Computed values

Calculations on a substitutional B impurity at the Zn site in zinc-blende ZnSe in F-43m (charge state +1) with PBEsol yield a B–Se distance to the 4 nearest Se neighbors of 2.13 Å and a longitudinal force constant Φ<sub>L</sub>(B–Se) for the 4 Se atoms nearest to B of 3.9 eV/Å².